BiMn$_2$Rh$_3$ in P$\bar{3}$m1 was studied in DFT (PBEsol), where its electronic density of states near the Fermi level (within about 0.2 eV) equals 0.630 states/eV per atom, its DOS spin polarization near E$_F$ equals 5.34 % and its largest atomic spin magnetic moment equals 3.737 μB. Within HSE06 hybrid DFT, Ba$_4$O$_8$RuTi in Cmmm (uniaxial ε_[010] = -1.5%, ε$_⊥$ = 0) is found to have a magnetization M of 0.14 μB per atom. Ti3Ir2NiPb2Si in Amm2 was studied in SevenNet-l3i5 (machine-learned potential), where its volume equals 17.5 Å^3/atom. spinel Ga$_2$O$_4$Zn in Fd$\bar{3}$m (uniaxial strain ε = +0.8% along [001]) was studied in vdW-DF3-opt1, where its energy relative to the unstrained structure equals 0.226 meV atom⁻¹ and its uniaxial stress σ (positive in tension) equals 1.111 GPa. Within PET-OMat-S (machine-learned potential), YNiIn in C2/m is found to have a modulus of rigidity (Hill average) of 29.80 GPa, a Hill-averaged Young's modulus of 78.97 GPa, an energy relative to the P$\bar{6}$2m phase of 37.19 meV atom⁻¹, a Hill-averaged Poisson ratio of 0.325, a longitudinal sound velocity v$_l$ (polycrystalline) of 4.067 km s⁻¹ and a transverse elastic wave velocity in the polycrystal of 2.072 km s⁻¹. C$_6$H$_5$IN$_2$ in P$\bar{1}$ was studied in rVV10 (remark: doubtful), where its CBM effective mass equals 3.25 m_e. Within optPBE-vdW, Hf2PtNi3Al2 in P3m1 (remark: doubtful: it includes the strain energy of another functional's geometry) is found to have an E$_f$ of -0.77 eV per atom. Within r2SCAN meta-GGA, Co$_4$Ge$_3$Ti in I4/mmm (+2.4% biaxial strain parallel to (001), zero out-of-plane strain) is found to have an electronic density of states near the Fermi level (within about 0.2 eV) of 0.236 states/eV per atom, a DOS spin polarization near E$_F$ of 65.83 % and a largest atomic spin magnetic moment of 1.086 μB. O$_6$SnV$_2$ in P$\bar{3}$1m (ferromagnetic order) was studied in DFT (PBEsol), where its E$_f$ equals -2.16 eV per atom. Within HSE06 hybrid DFT, CuInNi$_8$Sn$_2$ in P3m1 (fixed PdNi$_8$CuSn$_2$ cell) is found to have a calculated E$_{gap}$ of 0.00 eV. C$_{26}$H$_{18}$N$_4$Ni in Cmc2$_1$ (pressurized to 4.5 GPa) was studied in DD-RSH-CAM, where its calculated min. direct gap equals 2.462 eV. Within PET-OMat-S (machine-learned potential), Fe2IrAl3 in P4/mmm is found to have an E$_f$ of -0.55 eV per atom. Within DFT-LDA, Co3Ni in P4/mmm is found to have a lowest zone-centre optic mode frequency (negative when imaginary) of 166.4 cm⁻¹. Al4B3P3As4 in R3m was studied in revPBE0, where its calculated E$_{gap}$ equals 2.02 eV. Mg$_2$NSc in R$\bar{3}$m (fixed Mg$_2$InN cell) was studied in BEEF-vdW, where its bulk modulus K equals 64 GPa. CaPbSn2Te4 in Cmmm was studied in mBEEF (remark: doubtful: it includes the strain energy of another functional's geometry), where its E − E(P2/m ordering) equals -10.47 meV atom⁻¹. MgBeSi2As4 in I-4 (-3% biaxial strain in the (001) plane) was studied in LAK, where its hole conductivity effective mass (directional harmonic mean) equals 0.289 m_e, its energy relative to the unstrained structure equals 15.77 meV atom⁻¹ and its average in-plane stress (σ$_{xx}$ + σ$_{yy}$)/2 (tensile > 0) equals -4.012 GPa. Fe$_3$GaN in Cmcm (+1.5% (001) biaxial strain) was studied in LDA (VWN), where its magnetization M equals 0.99 μB per atom. Within DFT (PBEsol), MoNi3 in P63/mmc is found to have an electronic density of states near the Fermi level (within about 0.2 eV) of 1.036 states/eV per atom, a modulus of rigidity (Hill average) of 102.6 GPa, a Hill-averaged Young's modulus of 271.4 GPa, an energy relative to the Pmmn phase of 61.36 meV atom⁻¹, a Hill-averaged Poisson ratio of 0.323 and a longitudinal sound velocity v$_l$ (polycrystalline) of 6.308 km s⁻¹. Within DFT (PBEsol), ordered Ta$_{0.5}$Nb$_{0.5}$Rh$_3$ in P4/mmm (-4.5% (001) biaxial strain) is found to have a volume of 13.6 Å^3/atom. Within r2SCAN meta-GGA, MnPtCo3Ni3 in Amm2 is found to have a magnetization M of 1.46 μB per atom. Within DFT (PBEsol), BeAs2 in C2/c (+0.8% biaxial strain in the (001) plane) is found to have a volume of 19.0 Å^3/atom. Within MACE-MPA-0 (machine-learned potential), InPt$_2$U in I4/mmm is found to have a modulus of rigidity (Hill average) of 30.22 GPa, a Hill-averaged Young's modulus of 83.85 GPa, a Hill-averaged Poisson ratio of 0.388, a longitudinal sound velocity v$_l$ (polycrystalline) of 3.271 km s⁻¹, a transverse elastic wave velocity in the polycrystal of 1.402 km s⁻¹ and a θ$_D$ from elastic constants of 173.6 K. CoCu2 in P-3m1 (+3% biaxial strain in the (0001) plane, other dimensions held) was studied in mBEEF (remark: doubtful: the run may have ended in a false, metastable or unconverged electronic or spin state), where its magnetization M equals 0.58 μB per atom. Within DFT (PBEsol), HfMo$_3$N$_4$ in C2/m (uniaxial strain ε = -2% along [001]) is found to have an electronic density of states near the Fermi level (within about 0.2 eV) of 0.361 states/eV per atom, an energy relative to the unstrained structure of 5.706 meV atom⁻¹ and a uniaxial stress σ (positive in tension) of -9.000 GPa. Within PET-MAD-S 1.6 (machine-learned potential), Hg3Cd5S7Se in P3m1 is found to have an E$_f$ of -0.59 eV per atom. FGeO$_3$PbTl in P$\bar{6}$m2 was studied in HSE06 hybrid DFT, where its calculated E$_{gap}$ equals 3.34 eV. Within r²SCAN+rVV10, Mo$_3$Se$_7$Te$_3$Ti$_2$ in P3m1 is found to have an E$_f$ of -0.68 eV per atom. C4H4N6S2 in C2/c (at 8 GPa) was studied in r²SCAN+D3(BJ), where its lowest zone-centre optic mode frequency (negative when imaginary) equals 64.52 cm⁻¹. Co$_6$FePd in Cmmm was studied in r2SCAN meta-GGA, where its longitudinal sound velocity v$_l$ (polycrystalline) equals 5.607 km s⁻¹, its transverse elastic wave velocity in the polycrystal equals 2.732 km s⁻¹ and its θ$_D$ from elastic constants equals 404.1 K. Br$_2$Cl$_4$SeTl$_2$ in I4/mmm was studied in HSE06 hybrid DFT, where its calculated E$_{gap}$ equals 2.88 eV. Within r2SCAN meta-GGA, Pb2SnSi3C6 in P1 is found to have an electronic density of states near the Fermi level (within about 0.4 eV) of 0.093 states/eV per atom.